First-principles data

Ti5TaPt6 [Cmmm] / DFT-r2SCAN / mass density: 14.25 g/cc / average nearest-neighbor distance: 2.779 Å / unit-cell parameter a: 3.966 Å / cell length b: 11.91 Å / lattice constant c: 7.847 Å / mean distance between the Pt site and its first-shell neighbors: 2.867 Å
In2NiIr2Hf3Mg [Amm2] / DFT-r2SCAN / mass density: 12.69 g/cc / average nearest-neighbor distance: 2.667 Å / unit-cell parameter a: 3.269 Å / cell length b: 13.16 Å / lattice constant c: 7.499 Å / mean distance d_avg of the 13 nearest atoms from the Hf site: 3.036 Å
niccolite (NiAs) / DFT-PBEsol / mass density: 7.978 g/cc / average nearest-neighbor distance: 2.420 Å / unit-cell parameter a: 3.601 Å / lattice constant c: 4.952 Å / mean distance d_avg of the 8 nearest atoms from the Ni site: 2.434 Å; vs experiment: density 7.72 g/cm³ (hexagonal), a = 3.618, c = 5.034 Å (niccolite, 298 K, X-ray diffraction)
ordered AlTe0.5Se0.25S0.25 [R3m] / r2SCAN+D3(BJ) / mass density: 3.639 g/cc / average nearest-neighbor distance: 2.516 Å / unit-cell parameter a: 3.871 Å / lattice constant c: 50.03 Å / mean distance d_avg of the 4 nearest atoms from the Al site: 2.538 Å
Sn4PbSe5 [I4/m] / DFT-r2SCAN / mass density: 6.452 g/cc / average nearest-neighbor distance: 2.986 Å / unit-cell parameter a: 9.569 Å / lattice constant c: 6.053 Å / mean distance d_avg of the 5 nearest atoms from the Pb site: 3.056 Å
Ni4CoPt [Pmmm] / DFT-PBEsol / mass density: 11.99 g/cc / average nearest-neighbor distance: 2.427 Å / unit-cell parameter a: 2.556 Å / cell length b: 3.493 Å / lattice constant c: 7.579 Å / mean distance d_avg of the 12 nearest atoms from the Pt site: 2.569 Å
PbCo4U [F-43m] / DFT-PBEsol / mass density: 13.67 g/cc / average nearest-neighbor distance: 2.569 Å / unit-cell parameter a: 6.917 Å / mean distance d_avg of the 16 nearest atoms from the Pb site: 2.897 Å
Mg2HgS2Se [P3m1] / DFT-PBEsol / mass density: 4.409 g/cc / average nearest-neighbor distance: 2.497 Å / unit-cell parameter a: 4.120 Å / lattice constant c: 10.05 Å / mean distance d_avg of the 4 nearest atoms from the Mg site: 2.488 Å
ZnO [Pm-3m] / DFT-r2SCAN / mass density: 7.247 g/cc / unit-cell parameter a: 2.652 Å / mean distance d_avg of the 8 nearest atoms from the Zn site: 2.296 Å; vs experiment: ZnO (zincite, P63mc): density 5.606 g/cm³
Mg2Zn2CdSe4Te [Cm], Cm order with 50% unlike pairs / DFT-r2SCAN / mass density: 4.591 g/cc / average nearest-neighbor distance: 2.532 Å / unit-cell parameter a: 34.70 Å / cell length b: 4.207 Å / lattice constant c: 7.305 Å / conventional unit cell angle β: 93.84 °
Tl2NiNaF6 [I4/mmm] / DFT-r2SCAN / mass density: 6.909 g/cc / average nearest-neighbor distance: 2.126 Å / unit-cell parameter a: 5.820 Å / lattice constant c: 8.578 Å / mean distance d_avg of the 6 nearest atoms from the Ni site: 1.889 Å
CoRhRu [Pmm2] / DFT-r2SCAN / mass density: 11.18 g/cc / average nearest-neighbor distance: 2.598 Å / unit-cell parameter a: 2.673 Å / cell length b: 3.673 Å / lattice constant c: 7.956 Å / mean distance d_avg of the 12 nearest atoms from the Rh site: 2.643 Å